Calculated properties

Crystal, Symmetry, System, Functional, Result
orthorhombic InAuO, "Cmme, orthorhombic", at p = 9 GPa, DFT (PBE), D(E) averaged from about 0.2 eV below to about 0.2 eV above EF 0.120 states/eV per atom
W6PtAl, Pm-3, -, DFT (PBEsol), D(E) averaged from about 0.2 eV below to about 0.2 eV above EF 0.422 states/eV per atom
NiAs-type MoN, -, "ε_[11̄00] = +1.5%, uniaxial", DFT (PBE), "D(E) averaged from about 0.2 eV below to about 0.2 eV above EF 0.480 states/eV per atom; mean Fermi velocity ⟨vF⟩ 6.745 10⁵ m/s; E_strained − E_unstrained 3.020 meV atom⁻¹; uniaxial stress (+ tensile, − compressive) 6.711 GPa"
hexagonal SiC, "P6̄m2, hexagonal", -, DFT (PBEsol), D(E) averaged from about 0.2 eV below to about 0.2 eV above EF 0.283 states/eV per atom; mean Fermi velocity ⟨vF⟩ 10.85 10⁵ m/s; total energy with respect to the P3m1 structure 1233 meV atom⁻¹